PBE run on cubic cadmium telluride finished: highest zone-center phonon frequency of the computed cell = 149.4 cm-1
PBE run on Ti3GeAs4O2 [P1] finished: highest zone-center phonon frequency of the computed cell = 682.6 cm-1
PBE run on zinc-blende GaAs [F-43m] finished: highest zone-center phonon frequency of the computed cell = 250.7 cm-1
SevenNet-l3i5 (machine-learned potential) run on CdMgTe2 [P3m1] finished: highest zone-center phonon frequency of the computed cell = 219.8 cm-1
r2SCAN run on BaPbTi2O6 [I4mm] finished: highest zone-center phonon frequency of the computed cell = 807.0 cm-1
PBE run on Al2TaNbO8 [Cm] finished: highest zone-center phonon frequency of the computed cell = 950.8 cm-1
PET-MAD-S 1.6 (machine-learned potential) run on Sn3Si [Imm2] finished: highest zone-center phonon frequency of the computed cell = 326.4 cm-1, ΔH_mix from the P63/mmc end members Si and Sn = 99.04 meV/atom
MACE-MPA-0 (machine-learned potential) run on Ba2SrSnHf4O12 [I4/mmm] finished: highest zone-center phonon frequency of the computed cell = 787.2 cm-1
revPBE run on Al3GaSb4 [P-43m] finished: highest zone-center phonon frequency of the computed cell = 317.7 cm-1, mixing enthalpy with respect to F-43m GaSb and F-43m AlSb = 2.190 meV/atom
MACE-MPA-0+D3(BJ) (machine-learned potential) run on ZrTi3S8 [Cmmm] finished: highest zone-center phonon frequency of the computed cell = 395.2 cm-1
PBE run on Ca4SiI2Br2 [P-42m] finished: highest zone-center phonon frequency of the computed cell = 230.9 cm-1
PBEsol run on CdHg2Zn3Se3Te3 [P31m] finished: highest zone-center phonon frequency of the computed cell = 192.4 cm-1, mixing enthalpy with respect to P3m1 HgZnSeTe and P3m1 CdZnSeTe = 0.245 meV/atom
LDA run on Cs6CuAgO2 [P-6m2] finished: highest zone-center phonon frequency of the computed cell = 348.7 cm-1, mixing enthalpy with respect to P63/mmc Cs3AgO and P63/mmc Cs3CuO = 0.195 meV/atom
SevenNet-0 (machine-learned potential) run on Pb3HfZrTiO9 [Cm] finished: highest zone-center phonon frequency of the computed cell = 766.2 cm-1, mixing enthalpy with respect to Cm Pb3Zr2TiO9 and Cm Pb3Hf2TiO9 = 0.483 meV/atom
PBE run on cubic BaTiO3 [Pm-3m] finished: highest zone-center phonon frequency of the computed cell = 716.9 cm-1
PBE+D4 run on B1 zinc oxide finished: highest zone-center phonon frequency of the computed cell = 488.1 cm-1